First-principles data

Task: estimate the optB88-vdW//r2SCAN+rVV10 result for the reaction [C4H7O2]* + Ru(EtCp)2 → EtCp* + [C4H7O2]Ru(EtCp) (Ru(EtCp)2 = bis(ethylcyclopentadienyl)ruthenium) at a full inhibitor layer of butanoic acid (bound by nPrCOOH + OH* → C4H7O2* + H2O; 0.7 per nm²) on methylated a-SiO2 representing SiOCH, with surface densities of 2.8 nm⁻² for Si-CH3 and 1.4 nm⁻² for OH (slab cell with a surface area of 1.45 nm²) (remark: not checked against measurements; a higher saddle may lie on the way; from a constrained structure, not a true saddle; one patch of a glass that a learned potential made; the slab may have a lower form).
Answer: transition-state energy referenced to the reactants at infinite separation 1.99 eV and activation barrier relative to the adsorbed state 2.90 eV